DFT results

compound & space group & theory & mean free-carrier plasma frequency ω$_{pl}$ [eV] \\
\hline
rhombohedral Ti$_{2}$Pd$_{3}$Pt$_{3}$ intermetallic & R-3m, #166 & r2SCAN, from the Fermi surface & 2.52 \\